Task: estimate the harmonic transition-state theory on rev-vdW-DF2 result for loss of one H atom from adsorbed CH₂CHCHCH to the surface, forming CHCHCHCH* and H*, on Si-terminated TiSi₂ (C54) (111) (remark: this method missed its lab check on barriers; the surface itself rearranges).
Answer: log10(kf/s⁻¹) at 200 °C 3.9, log10(kf/s⁻¹) at 300 °C 5.5, log10(kf/s⁻¹) at 400 °C 6.7 and log10 of the site-normalized backward rate constant in s⁻¹ at unit coverages, 300 °C 5.8